| formula | space group | system | measured | functional | remark | work function [eV] |
|---|---|---|---|---|---|---|
| ReCoB | - | thin (100)-oriented layer, ~8 Å thick, outermost Co replaced by Pd | - | PBE | - | 5.18 |
| ZrGa3 | - | thin (100)-oriented layer, ~10 Å thick, outermost Ga replaced by Si | - | LDA | - | 4.56 |
| trigonal GeSi2C2Sn(11-20) slab | P3m1, No. 156 | 5.2 Å thick film | - | PBEsol | - | 4.72 |
| tetragonal MgSc2Ga2(100) slab | P4/mbm, No. 127 | 14.5 Å thick film | - | r²SCAN | - | 3.60 |
| rhombohedral CoAg(11-20) slab | R-3m, No. 166 | 9.5 Å thick film | - | PBE | - | 4.19 |
| orthorhombic HfPtGe2(100) slab | Pmn21, No. 31 | 7.7 Å thick film | - | PBE | - | 4.35 |
| PdPt | - | (101) film, about 11 Å thick ({111} on the underlying cubic axes) | - | LDA | - | 5.84 |
| hexagonal hafnium mononitride (HfN) | P63/mmc, No. 194 | (10-10) face, 10.8 Å thick film | HfN (Fm-3m): work function = 3.7 eV | vdW-DF-C09 | - | 3.25 |
| orthorhombic HfTiSi2(010) slab | Pmc21, No. 26 | 10.3 Å thick film | - | r2SCAN+SOC | - | 3.98 |
| PdTe2 | - | (10-10) film, about 11 Å thick, with I for the outermost Te | - | r²SCAN | - | 5.32 |
| NbSiC2 | - | (11-20) film, about 8 Å thick, with Ta for the outermost Nb | - | optB88-vdW | - | 4.37 |
| C54 titanium digermanide(010) slab | Fddd, No. 70 | 13.0 Å thick film | - | PBE | - | 4.50 |
| zirconium triselenide (ZrSe3) | - | P incorporated on the Se sublattice (P_Se) (4-fold site) in a sheet, substitution level 1/24 | - | PBEsol | - | 5.29 |
| monoclinic PtPdSe2S2(010) slab | P21/c, No. 14 | 8.3 Å thick film | - | PBE | - | 5.22 |
| tetragonal Ni2MnGa(100) slab | I4/mmm, No. 139 | 7.6 Å thick film | - | PBE | - | 4.44 |
| ZrTa2C3 | Immm | (001) surface, 19.3 Å film | - | AM05 | - | 4.04 |
| bcc Fe | Im-3m | (001) surface, 7.2 Å film | work function = 4.4 eV ((001) face, approximate value) | PBEsol | - | 4.01 |
| cubic CaAu2Cd(110) slab | Fm-3m, No. 225 | 9.7 Å thick film | - | r2SCAN+D4 | - | 3.40 |
| orthorhombic WSnTe4(110) slab | Imma, No. 74 | 11.1 Å thick film | - | r2SCAN+rVV10 | doubtful: the cells may differ in a second way, such as a distortion that only some of them made, so their differences needn't come from the stated change | 4.73 |
| C49 titanium disilicide(001) slab | Cmcm, No. 63 | 8.8 Å thick film | TiSi2 (Fddd): work function = 3.95 eV | optB88-vdW | - | 4.71 |
| MoReS4 | Cm | sheet, 1 layer | - | PBE+D3(BJ) | - | 4.48 |
| α-Zr | P63/mmc | (0001) surface, 7.7 Å film | Zr (α, P63/mmc): work function = 4.05 eV | RPBE | - | 4.06 |
| indium (In) | - | thin (001)-oriented layer, roughly 7 angstroms thick | - | optB86b-vdW | - | 4.27 |
| Sn3H | - | atomically thin sheet, chlorine replacing the outermost hydrogen | - | MS2 | - | 6.22 |
| monoclinic Fe4B3(001) slab | C2/c, No. 15 | 11.2 Å thick film | - | r²SCAN | doubtful | 4.50 |
| Sn2TeSSe2 | P2/m | sheet, 2 layers | - | PBEsol+D3(BJ) | - | 5.40 |
| Nb2CS2 | - | atomically thin sheet | - | PBEsol | - | 5.62 |
| tetragonal CaIn(100) slab | I4/mmm, No. 139 | 10.9 Å thick film | - | PBEsol | - | 4.00 |
| InGaN2 | R-3m | (11-20) surface, 4.7 Å film | - | r2SCAN0 | doubtful: the run may have ended in a false, metastable or unconverged electronic or spin state | 4.67 |
| tetragonal Na2Au(100) slab | I4/mcm, No. 140 | 7.4 Å thick film | - | PBE | - | 2.53 |
| NaHfGa8 | C2/m | (010) surface, 9.0 Å film | - | PBE | - | 3.83 |
| monoclinic HfTaSe2Te2 | Pm, No. 6 | atomically thin sheet, layer count 2 | - | PBE+D3(BJ) | doubtful | 4.37 |